Simulation summary

[r²SCAN] Co at the Rh Σ3 (112)[1-10] symmetric tilt GB (fcc), energetically preferred site, 0.71 nm² of boundary area per solute atom: shortest Co–Rh interatomic distance involving the solute = 2.55 Å, Bader charge on the Co solute atom = 0.46 e, Hirshfeld magnetic moment on the Co solute atom = 2.17 Bohr magnetons, Voronoi cell volume of the Co solute = 13.3 Å³